Computed values

[revPBE] InAlN2 (P3m1) (remark: without LO-TO splitting): highest-frequency Γ mode without LO–TO splitting = 689 cm⁻¹
[PBE] O₆SrTi₂Zr (P4/mmm, tetragonal): computed energy gap = 0.00 eV